Simulation summary

atomic F adsorbed on TiN(111), with a full layer of NH in the places of the next N, adsorbate loading of 1.08 per nm² by vdW-DF2 (remark: not checked against measurements; an idealized termination; a bond of the surface opens) => electronic adsorption energy ΔE_ads, exothermic negative -4.91 eV, E_ad referenced to 0.5 F2 -3.99 eV
IGZO (InGaZnO4) [P2/m, monoclinic], defect pair of a N substitutional on O and a Si substitutional on Ga (NO–SiGa), Ga and Zn ordered in rows, charge +2, on the O site with 2 Ga at 1.90 Å and 2 Zn at 1.99 to 2.34 Å, atom: N with 1 O at 1.59 Å, 1 Si at 1.74 Å, 1 Ga at 2.01 Å and 1 Zn at 2.06 Å, part of the defect by r2SCAN => ground-state Bader charge of N -1.15 e
p(2×1)-O/Mo(110) (0.5 ML, threefold hollow), surface Mo atom (bonded to 2 O and 10 Mo, and to O of the adsorbate; 1.1 Å below the adsorbate-free surface's top heavy atom) beside intact adsorbed MeCHO, coverage = 0.89/nm2 by r2SCAN+rVV10 => shortest Mo-O bond distance 2.05 angstrom, longest Mo–O bond length 2.08 angstrom, min. Mo-Mo bond distance 2.59 angstrom, Mo-Mo bond length (max) 3.21 angstrom, length of the Mo-O bond to the adsorbed species 2.20 angstrom
alpha-quartz SiO2 [P3221], Zr on Si's site next to interstitial H, charge +1, atom: Si with 4 O at 1.58 to 1.70 Å, 2.3 Å from the defect by HSE06 ΔSCF on r2SCAN geometries (remark: such values missed their lab check; the frozen core may make Si's shifts 10 to 20% too large) => Si 2p core-level binding energy shift from the defect-free crystal 1.43 eV
Li7Sn2 intermetallic [Cmmm, orthorhombic], r²SCAN meta-GGA geometry, axes labelled b, a, c from longest to shortest by HSE06 => specific Sharvin conductance, (001) plane 0.197 ×10¹⁵ S/m², specific Sharvin conductance, (100) plane 0.131 ×10¹⁵ S/m², specific Sharvin conductance, (010) plane 0.0616 ×10¹⁵ S/m², specific Sharvin conductance, (110) plane 0.113 ×10¹⁵ S/m², specific Sharvin conductance, (101) plane 0.192 ×10¹⁵ S/m², specific Sharvin conductance, (011) plane 0.191 ×10¹⁵ S/m²
C2H2 adsorbed on Ru(0001) precovered with 1 ML H in fcc hollows, molecularly adsorbed at 0.99 per nm² by r2SCAN+rVV10 (remark: at best metastable, as a reacted form is lower in r2SCAN+rVV10; a bond of the surface opens) => change in work function on adsorption (ΔΦ) -0.50 eV
gas-phase dissociative ionization e⁻ + CaMe → Ca⁺ + CH3 + 2 e⁻ by r2SCAN-D4//ωB97X-D3(BJ) (remark: not checked against measurements) => thermochemical threshold at 0 K 7.51 eV
Si0.5Ge0.5(100)-2×1 passivated with one chlorine atom per dimer atom, recoil ejection of SiCl from the surface, kick along the outward normal to the group SiCl as a whole, which has 1 Si-Si and 2 Si-Ge bonds to the surface and whose Si lies 2.05 Å below the highest atom, 1.22 nm² cell at 0 K, one trajectory after a recoil of 7.958 eV by r2SCAN molecular dynamics => outward z-displacement of SiCl at time 12.23 fs 0.59 angstrom, outward z-displacement of SiCl at time 23.89 fs 1.07 angstrom, outward z-displacement of SiCl at time 37.22 fs 1.53 angstrom, outward z-displacement of SiCl at time 57.04 fs 2.08 angstrom, outward z-displacement of SiCl at time 74.9 fs 2.51 angstrom, outward z-displacement of SiCl at time 99.19 fs 3.03 angstrom
thermal ALD of Al3Ta on Al-terminated Al3Ta(110) from TaCp(CO)4, then Al(CH3)2Cl, then H2, doses: 10 Pa for 2 s then 100 Pa for 10 s then 100 Pa for 10 s, with 5 s purges by a mean-field microkinetic model on r2SCAN+rVV10//rev-vdW-DF2 (worse than guessing on published processes) (remark: this model missed its lab check; the model has no sink for the precursor's carbon, so any that stays limits growth; no growth of Al3Ta, with solid TaC favoured; that may be false, as this functional puts deposition too far uphill) => net per-cycle Al growth at 100 °C 0.00 atoms/nm², net per-cycle Ta growth at 100 °C 0.00 atoms/nm²
monoclinic zirconium dioxide [P21/c, monoclinic], Os substitutional on Zr (OsZr), total spin moment of 3 μB in the +1 charge state and 2 μB in the 0 charge state by r2SCAN (remark: such energies were too low in their lab check) => classical (Franck-Condon) emission energy for radiative electron capture at charge +1 1.20 eV, vertical excitation energy from the defect level to the CBM, initial charge state 0 2.70 eV
amorphous In-Ga-Zn oxide (In:Ga:Zn = 4:2:3), O atom (bonded to 1 Ga and 2 Zn at 1.83 to 2.04 Å), defect-free, quenched sample 5 by r2SCAN with semicore states (remark: such values missed their lab check; a learned potential made the glass) => electric quadrupole coupling constant C_Q of the O-17 nucleus -4.32 MHz
Hf0.5Zr0.5O2:Mg (Pca2₁, 3.12% cation-site substitution, 1.56% of O sites vacant for charge balance), (111) film, ε_xx = ε_yy = -2%, single SQS cell (Zr16Hf15MgO63) by PBEsol (remark: not checked against measurements) => tr(ε^S)/3 (static, relative) 23.2, low-frequency dielectric constant along the growth direction at constant strain 24.8, ⟨ε_∞⟩ 5.26, ε_aa(0) at fixed strain, a being the long axis 20.0, ε_22(0), electronic plus ionic, at fixed strain 24.5, clamped static relative permittivity along the polar axis c 25.1
interstitial O at the Σ17 (1 -5 5)/(-7 -1 1) asymmetric grain boundary (61.9°) in fluorite CoSi2, site at rank 26 of 77 in descending stability according to a machine-learned interatomic potential, solute atoms per area 0.99 nm⁻² by LAK + Landauer transport (remark: the same calculation in r2SCAN missed its lab check on pure metals' clean boundaries; may depend on the cell's size; may not be converged) => excess specific resistance relative to the clean boundary 0.080 fΩ m², area-normalized resistance 3.16 fΩ m², mean electron reflectivity seen from the (1 -5 5) grain 71.6 %, mean electron reflectivity seen from the (-7 -1 1) grain 71.2 %, G/A (Landauer) 0.2257 ×10¹⁵ S/m²
gas-phase dissociative ionization e⁻ + GaMe(NH3) → GaMe⁺ + NH3 + 2 e⁻ by CCSD(T)//ωB97X-D3(BJ) (remark: not checked against measurements) => thermochemical threshold at 0 K 8.17 eV
Ru(Me-amd) adsorbed on Al-terminated RuAl(100), Me-amd: N,N'-dimethylacetamidinate by r2SCAN+rVV10//rev-vdW-DF2 (remark: the same calculation in rev-vdW-DF2 missed its lab check) => E_form using solid Ru and CH4, NH3 and H2 gases as references 5.15 eV
monolayer of MoS2, with one top S in 16 missing, recoil ejection of S from the surface, momentum imparted along the outward normal to the topmost atom, S, held to the surface by 3 S-Mo bonds, 1.40 nm² surface cell at 0 K by r2SCAN => mean length of its S-Mo bonds to the surface (before the kick) 2.41 Å, q_Bader of the kicked S (before the kick) -0.57 e, mean partial charge from Bader analysis on the molybdenum attached to it before momentum transfer 1.13 e